Compound & Space group & Functional & Result \\
\hline
YCo$_{2}$In & #51 & DFT (PBEsol) & current weighted mean free path at 300 K 1.6 nm; size of the currents spin polarisation 0.0 % \\
CuCr$_{2}$Te$_{4}$ & #227 & DFT (PBEsol) & current weighted mean free path at 300 K 16 nm; currents spin polarisation towards the majority -69 % \\
BaGdO$_{2}$ & #166 & DFT (PBEsol) & current weighted mean free path at 300 K 7.6 nm; size of the currents spin polarisation 0.0 % \\
Fe$_{3}$Ga$_{2}$ & #166 & DFT (PBEsol) & current weighted mean free path at 300 K 12 nm; currents spin polarisation towards the majority 81 % \\
ThFe$_{4}$Al$_{8}$ & #139 & DFT (PBEsol) & current weighted mean free path at 300 K 6.5 nm; size of the currents spin polarisation 0.0 % \\
Ba$_{2}$MnReO$_{6}$ & #225 & DFT (PBEsol) & current weighted mean free path at 300 K 2.2 nm; currents spin polarisation towards the majority -69 % \\
Mn3Pt & P-4m2 & DFT (PBEsol) & current weighted mean free path at 300 K 1.8 nm; size of the currents spin polarisation 0.0 % \\
MnCo$_{8}$ & #139 & DFT (PBEsol) & current weighted mean free path at 300 K 18 nm; currents spin polarisation towards the majority 84 % \\
D023 MnPd3 & I4/mmm & DFT (PBEsol) & current weighted mean free path at 300 K 11 nm; size of the currents spin polarisation 0.0 % \\
Mo2MnB2 & P4/mbm & DFT (PBEsol) & current weighted mean free path at 300 K 5.4 nm; size of the currents spin polarisation 0.0 % \\
GdPd$_{2}$Si$_{2}$ & #139 & DFT (PBEsol) & current weighted mean free path at 300 K 7.0 nm; size of the currents spin polarisation 0.0 % \\
tetracobalt nitride (Co$_{4}$N) & #221 & DFT (PBEsol) & current weighted mean free path at 300 K 5.6 nm; currents spin polarisation towards the majority 43 % \\
Co23B6 & Fm-3m & DFT (PBEsol) & current weighted mean free path at 300 K 13 nm; currents spin polarisation towards the majority 79 % \\
VAu$_{2}$ & #71 & DFT (PBEsol) & current weighted mean free path at 300 K 6.0 nm; size of the currents spin polarisation 0.0 % \\
gadolinium monotelluride (GdTe) & #225 & DFT (PBEsol) & current weighted mean free path at 300 K 6.1 nm; size of the currents spin polarisation 0.0 % \\
Fe$_{5}$B$_{3}$ & #140 & DFT (PBEsol) & current weighted mean free path at 300 K 3.0 nm; currents spin polarisation towards the majority 22 % \\